First-principles data

crystal	system	functional	remark	result
gas-phase reaction ZnCl(NHiPr) → ZnCl + NHiPr	-	PBE0-D3(BJ)	not checked against measurements	bond dissociation enthalpy at 298 K 301.4 kJ/mol; reaction entropy at 298 K and 1 bar 167 J/(mol K)
gas-phase reaction Bi(OEt)3 → Bi(OEt)2 + OEt	-	r2SCAN-D4//PBE0-D3(BJ)	not checked against measurements	bond dissociation enthalpy at 298 K 254.5 kJ/mol
gas-phase reaction GeEt3 → GeEt2 + Et	-	r2SCAN-D4//PBE0-D3(BJ)	-	bond dissociation enthalpy at 298 K 188.2 kJ/mol
gas-phase reaction Mo(tBu)F5 → MoF5 + tBu	-	ωB97M(2)//PBE0-D3(BJ)	-	bond dissociation enthalpy at 298 K 107.7 kJ/mol
gas-phase reaction SnMe3(NC4H8) → SnMe3 + NC4H8	NC4H8: pyrrolidino	PBE0-D3(BJ)	not checked against measurements	bond dissociation enthalpy at 298 K 245.6 kJ/mol; reaction entropy at 298 K and 1 bar 178 J/(mol K)
gas-phase reaction SnFCl3 → SnFCl2 + Cl	-	CCSD(T)//PBE0-D3(BJ)	-	bond dissociation enthalpy at 298 K 348.3 kJ/mol
the gas-phase reaction SiCl(NMe2)3 → SiCl(NMe2)2 + NMe2	-	ωB97M-V//PBE0-D3(BJ)	not checked against measurements	bond dissociation enthalpy at 298 K 418.4 kJ/mol; Gibbs energy of reaction at 298 K and 1 bar 360 kJ/mol; Gibbs energy of reaction at 500 K and 1 bar 319 kJ/mol; Gibbs energy of reaction at 700 K and 1 bar 279 kJ/mol
gas-phase reaction CH3F → CH2F + H	-	ωB97M-V//PBE0-D3(BJ)	-	bond dissociation enthalpy at 298 K 420.3 kJ/mol; Gibbs energy of reaction at 298 K and 1 bar 384 kJ/mol; Gibbs energy of reaction at 500 K and 1 bar 358 kJ/mol; Gibbs energy of reaction at 700 K and 1 bar 330 kJ/mol
gas-phase reaction Si(NEt2)(OMe)3 → Si(NEt2)(OMe)2 + OMe	-	PBE0-D3(BJ)	not checked against measurements	bond dissociation enthalpy at 298 K 480.8 kJ/mol; reaction entropy at 298 K and 1 bar 185 J/(mol K)
gas-phase reaction TaBr2 → TaBr + Br	-	r2SCAN-D4//PBE0-D3(BJ)	a ground state's spin is unsure; spin-orbit coupling is treated only roughly	bond dissociation enthalpy at 298 K 467.0 kJ/mol
gas-phase reaction AlMe2(SiH3) → AlMe(SiH3) + Me	-	CCSD(T)//PBE0-D3(BJ)	not checked against measurements	bond dissociation enthalpy at 298 K 335.9 kJ/mol
gas-phase reaction ZnCl2 → ZnCl + Cl	-	ωB97M-V//PBE0-D3(BJ)	-	bond dissociation enthalpy at 298 K 430.9 kJ/mol; Gibbs energy of reaction at 298 K and 1 bar 390 kJ/mol; Gibbs energy of reaction at 500 K and 1 bar 362 kJ/mol; Gibbs energy of reaction at 700 K and 1 bar 334 kJ/mol
the gas-phase reaction HfCl3(NH2) → HfCl2(NH2) + Cl	-	r2SCAN-D4//PBE0-D3(BJ)	not checked against measurements	bond dissociation enthalpy at 298 K 506.8 kJ/mol
gas-phase reaction Sn(iPr)(NMe2)3 → Sn(iPr)(NMe2)2 + NMe2	-	PBE0-D3(BJ)	not checked against measurements	bond dissociation enthalpy at 298 K 226.8 kJ/mol; reaction entropy at 298 K and 1 bar 200 J/(mol K)
gas-phase reaction TiCl4(PMe3) → TiCl4 + PMe3	-	ωB97M-V//PBE0-D3(BJ)	not checked against measurements	bond dissociation enthalpy at 298 K 78.1 kJ/mol; Gibbs energy of reaction at 298 K and 1 bar 30 kJ/mol; Gibbs energy of reaction at 500 K and 1 bar -4 kJ/mol; Gibbs energy of reaction at 700 K and 1 bar -38 kJ/mol
gas-phase reaction NiCl2 → NiCl + Cl	-	CCSD(T)//PBE0-D3(BJ)	the program warned about an electronic state; a large T1 diagnostic	bond dissociation enthalpy at 298 K 370.2 kJ/mol
gas-phase reaction Sn(OH)2 → Sn(OH) + OH	-	PBE0-D3(BJ)	not checked against measurements	bond dissociation enthalpy at 298 K 389.8 kJ/mol; reaction entropy at 298 K and 1 bar 146 J/(mol K)
gas-phase reaction ScCp2(OtBu) → ScCp2 + OtBu	-	CCSD(T)//PBE0-D3(BJ)	not checked against measurements	bond dissociation enthalpy at 298 K 469.6 kJ/mol
gas-phase reaction Ta(NH2)5 → Ta(NH2)4 + NH2	-	r2SCAN-D4//PBE0-D3(BJ)	not checked against measurements	bond dissociation enthalpy at 298 K 342.5 kJ/mol
gas-phase reaction In(OtBu)3 → In(OtBu)2 + OtBu	-	CCSD(T)//PBE0-D3(BJ)	not checked against measurements	bond dissociation enthalpy at 298 K 321.0 kJ/mol
gas-phase reaction GaEtCl2 → GaEtCl + Cl	-	ωB97M-V//PBE0-D3(BJ)	not checked against measurements	bond dissociation enthalpy at 298 K 423.9 kJ/mol; Gibbs energy of reaction at 298 K and 1 bar 380 kJ/mol; Gibbs energy of reaction at 500 K and 1 bar 350 kJ/mol; Gibbs energy of reaction at 700 K and 1 bar 320 kJ/mol
gas-phase reaction SnF3(OH) → SnF2(OH) + F	-	CCSD(T)//PBE0-D3(BJ)	-	bond dissociation enthalpy at 298 K 457.7 kJ/mol
gas-phase reaction WOCl4(NCMe) → WOCl4 + MeCN	NCMe: acetonitrile	PBE0-D3(BJ)	this method missed its lab check	bond dissociation enthalpy at 298 K 60.1 kJ/mol; reaction entropy at 298 K and 1 bar 128 J/(mol K)
gas-phase reaction Ge(CF3)Cl3 → GeCl3 + CF3	-	PBE0-D3(BJ)	-	bond dissociation enthalpy at 298 K 264.4 kJ/mol; reaction entropy at 298 K and 1 bar 187 J/(mol K)
gas-phase reaction NbCl4(OEt) → NbCl4 + OEt	-	PBE0-D3(BJ)	not checked against measurements	bond dissociation enthalpy at 298 K 306.0 kJ/mol; reaction entropy at 298 K and 1 bar 188 J/(mol K)
gas-phase reaction Pt(dmap)2 → Pt(dmap) + dmap	dmap: 1-dimethylamino-2-propoxo	ωB97M-V//PBE0-D3(BJ)	not checked against measurements; unsure, as CCSD(T) disagrees	bond dissociation enthalpy at 298 K 516.4 kJ/mol; Gibbs energy of reaction at 298 K and 1 bar 440 kJ/mol; Gibbs energy of reaction at 500 K and 1 bar 387 kJ/mol; Gibbs energy of reaction at 700 K and 1 bar 334 kJ/mol
gas-phase reaction Ru(EtCp)2 → Ru(EtCp) + EtCp	-	r2SCAN-D4//PBE0-D3(BJ)	not checked against measurements	bond dissociation enthalpy at 298 K 566.2 kJ/mol
the gas-phase reaction BiMe2(OiPr) → BiMe2 + OiPr	-	ωB97M(2)//PBE0-D3(BJ)	not checked against measurements	bond dissociation enthalpy at 298 K 265.6 kJ/mol
the gas-phase reaction AlCl3(C2H4) → AlCl3 + C2H4	-	PBE0-D3(BJ)	this method missed its lab check	bond dissociation enthalpy at 298 K 59.4 kJ/mol; reaction entropy at 298 K and 1 bar 132 J/(mol K)
the gas-phase reaction Ge(tfac)2 → Ge(tfac) + tfac	tfac: trifluoroacetylacetonato	CCSD(T)//PBE0-D3(BJ)	not checked against measurements	bond dissociation enthalpy at 298 K 329.1 kJ/mol
the gas-phase reaction VCl3(hmds) → VCl3 + hmds	hmds: bis(trimethylsilyl)amido	ωB97M-V//PBE0-D3(BJ)	not checked against measurements	bond dissociation enthalpy at 298 K 293.9 kJ/mol; Gibbs energy of reaction at 298 K and 1 bar 229 kJ/mol; Gibbs energy of reaction at 500 K and 1 bar 184 kJ/mol; Gibbs energy of reaction at 700 K and 1 bar 141 kJ/mol
gas-phase reaction RhCl3 → RhCl2 + Cl	-	PBE0-D3(BJ)	not checked against measurements; a ground state's spin is unsure	bond dissociation enthalpy at 298 K 199.5 kJ/mol; reaction entropy at 298 K and 1 bar 121 J/(mol K)